According to DFT-r2SCAN, rhombohedral Gd2Ni7 in R-3m, #166 has a N(EF) of 0.78 per eV per atom.
According to r2SCAN+U, monoclinic TlNiTc2O8 in C2/m, #12 has a N(EF) of 0.33 per eV per atom.
At the DFT-r2SCAN level, hexagonal Co6ZnAs4 in P-6m2, #187 shows a N(EF) of 0.41 per eV per atom.
According to DFT-r2SCAN, tetragonal CeB2C2 in P4/mbm, #127 has a N(EF) of 0.36 per eV per atom.
At the DFT-r2SCAN level, hexagonal Ti3Nb3Ge2Si in P-62m, #189 shows a N(EF) of 0.53 per eV per atom.
At the DFT-r2SCAN level, tetragonal Zr4Al in I4/m, #87 shows a N(EF) of 1.19 per eV per atom.
At the DFT-r2SCAN level, orthorhombic Mg3Pd5 in Cmmm, #65 shows a N(EF) of 0.29 per eV per atom.
At the DFT-r2SCAN level, hexagonal Zr3Pd2PtZn3 in P-62m, #189 shows a N(EF) of 0.57 per eV per atom.
According to DFT-r2SCAN, Sc2Ni in Fd-3m has a N(EF) of 0.83 per eV per atom.
According to DFT-r2SCAN, Sc3ZnAl2 in P4/mmm has a N(EF) of 0.50 per eV per atom.
According to DFT-r2SCAN, monoclinic Ca2Ni3Ga9 in C2/c, #15 has a N(EF) of 0.17 per eV per atom.
At the r2SCAN+rVV10 level, monoclinic Ba3GaAs in C2/m, #12 shows a N(EF) of 0.21 per eV per atom.
At the DFT-r2SCAN level, TiTa2Ru5B2 in P4/mbm shows a N(EF) of 0.22 per eV per atom.
According to r2SCAN+rVV10, monoclinic Ta2PdSe4S2 in C2/m, #12 has a N(EF) of 0.16 per eV per atom.
According to DFT-r2SCAN, tetragonal Hf2TiP2 in P4/mbm, #127 has a N(EF) of 0.32 per eV per atom.
According to DFT-r2SCAN, tetragonal LaYRh2 in P4/mmm, #123 has a N(EF) of 0.53 per eV per atom.
According to DFT-r2SCAN, tetragonal VRh4Pt3 in I4/mmm, #139 has a N(EF) of 0.68 per eV per atom.
At the DFT-r2SCAN level, CaMg3In2 in C2/m shows a N(EF) of 0.34 per eV per atom.
According to DFT-r2SCAN, tetragonal MgNiP in P4/nmm, #129 has a N(EF) of 0.49 per eV per atom.
At the DFT-r2SCAN level, trigonal CoAu3Al6 in P3m1, #156 shows a N(EF) of 0.18 per eV per atom.
According to DFT-r2SCAN, rhombohedral Ti4GeSe8 in R-3m, #166 has a N(EF) of 0.47 per eV per atom.
At the DFT-r2SCAN level, Sc3NiPd2Sn3 in P-62m shows a N(EF) of 0.26 per eV per atom.
According to DFT-r2SCAN, hexagonal Mg7In4 in P-6m2, #187 has a N(EF) of 0.26 per eV per atom.
At the DFT-r2SCAN level, monoclinic Fe2Co3Pt2 in C2/m, #12 shows a N(EF) of 0.53 per eV per atom.